First-principles data

According to WC, a (110) slab of La₄Sc (about 8 Å thick ({100} on the underlying cubic axes)) has a density of electronic states g(E) within roughly 0.2 eV on either side of the Fermi level of 1.761 states/eV per atom.
At the HISS level, a (100) slab of LaVO₄ (lanthanum vanadate) (P4/nbm, tetragonal) (5.7 Å film) shows a computed direct gap Eg,dir of 5.666 eV.